## C40 molybdenum disilicide, Cr(i) center
r2SCAN results
remark: a lower state may be missing
unpaired electrons (charge +2): 0.0
unpaired electrons (charge +1): 1
local moment on the Cr atom (charge +1, in its PAW sphere): 0.55 μB

## aqueous [Hf(C4H3O6)(OH)(H2O)3] complex, capped octahedral, singlet, ligand bound by 1 alcohol O and 2 carboxyl O, protonated at alcohol O; ligand, in any protonation state: L-tartrate
ωB97M-V/SMD//B3LYP-D4 with no outer waters results
HOMO energy: -9.598 eV
LUMO energy (may be a diffuse state): 0.543 eV
continuum solvation energy: -331.2 kJ/mol
dipole moment: 25.60 D

## AuMe3(PMe3) adsorbed on hydroxylated α-Al2O3(0001), with 15.3 bridging OH per nm², non-dissociative adsorption, θ = 0.73 nm⁻²
r²SCAN+rVV10 results
shortest nonbonded distance from adsorbate Au to surface H: 2.54 Å
largest change in Au-P bond length on adsorption: 0.014 Å

## zinc-blende InP (F-43m), B on In's site next to interstitial H, in its lowest form at each charge
DD-r²SCAN results
relaxation volume (charge +1, Fermi level at the valence band top): -15.7 Å³
relaxation volume (charge +1, Fermi level at the conduction band bottom): -1.7 Å³
slope of the formation energy with tensile biaxial strain in the (001) plane (charge +1, Fermi level at the valence band top): 63 meV/%
slope of the formation energy with tensile strain under uniaxial stress along [110] (charge +1, Fermi level at the valence band top, minimum over orientations): -5 meV/%
slope of the formation energy with tensile strain under uniaxial stress along [110] (charge +1, Fermi level at the valence band top, maximum over orientations): 67 meV/%

## Mo(110), with half a layer of O in threefold hollows (2×1), surface Mo atom (bonded to O and 10 Mo, and to Cl of the adsorbate; 1.1 Å below the adsorbate-free surface's top heavy atom) beside reacted HCl (split into Cl (on Mo) and H (on Mo)), coverage 0.89 per nm²
PBEsol ΔSCF on r²SCAN+rVV10 geometries results
remark: other products may be lower
core-level Mo 3d5/2 binding energy (from the Fermi level, calibrated to one measured line): 228.07 eV
core-level Mo 3d5/2 binding-energy shift (relative to the substrate's own line): 0.17 eV

## aqueous conversion of [Cu(C10H12N2O8)]²⁻ (distorted octahedral, doublet, ligand bound by 2 amine N and 4 carboxyl O) to [Cu(C10H12N2O8)(H2O)]²⁻ (square pyramidal, doublet, ligand bound by 2 amine N and 2 carboxyl O), balanced by liquid water; ligand, in any protonation state: ethylenediaminetetraacetate
r²SCAN-D4/SMD//B3LYP-D4 with no outer waters results
remark: not checked against measurements
standard Gibbs energy change at 25 °C: 18.4 kJ/mol

## clean (111) facet of Pt, MoO2Cl2 adsorbed on a full inhibitor layer of ethanol (bound by EtOH → C2H5O* + ½ H2; 4.2 per nm²), less one molecule per cell,, A = 1.67 nm², P = 10 Pa
transition-state theory on optB88-vdW//r²SCAN+rVV10 results
remark: not checked against measurements; with estimated vibrations
log10 of the equilibrium fractional coverage by the intact molecule, ignoring reactions (400 °C): -6.4

## polar orthorhombic (Pca21) HfO2 with Ca on 3.12% of the cation sites and compensating vacancies on 1.56% of the O sites, (111) film at -1% biaxial strain, one quasi-random Hf31CaO63 cell
PBEsol results
remark: not checked against measurements
lattice constant a: 5.209 Å
lattice constant b: 5.006 Å
lattice constant c: 5.046 Å

## amorphous In-Ga-Zn oxide (In:Ga:Zn = 4:2:3), Zn atom (bonded to 4 O; 3.53 Å from the defect) at an O vacancy holding two H (charge +2; as one H on metal and a hydroxyl; the missing O was bonded to 3 In and 1 Zn; nearest metals In at 2.0 Å, Zn at 2.1 Å, In at 2.3 Å, In at 2.7 Å and Ga at 3.1 Å)
r2SCAN results
remark: such values missed their lab check; a learned potential made the glass
quadrupole coupling C_Q of ⁶⁷Zn: 16.3 MHz
field-gradient asymmetry η: 0.51

## gaseous WMe5, name: pentamethyltungsten
ωB97M-V//ωB97X-D3(BJ) results
W 5d share of the extra electron's orbital in the relaxed anion: 88 %
H 1s share of the extra electron's orbital in the relaxed anion: 9 %
root-mean-square radius of the extra electron's orbital in the relaxed anion: 1.5 Å

## wurtzite AlN alloyed with Ti at 2.08% of the metal sites and C at 2.08% of the non-metal sites, 0 GPa, Al47TiCN47 quasirandom supercell, single configuration
r²SCAN+rVV10 results
longitudinal sound speed along c at open circuit: 11.04 km/s

## monoclinic (P21/c) ZrO2 with La on 6.25% of the cation sites and Nb on 6.25% of the cation sites, stress-free, one quasi-random Zr28La2Nb2O64 cell
r²SCAN+rVV10 results
effective coordination number of La: 6.7
mean bond length of La: 2.357 Å
effective coordination number of Zr: 6.7
mean bond length of Zr: 2.144 Å
effective coordination number of Nb: 6.3
mean bond length of Nb: 2.044 Å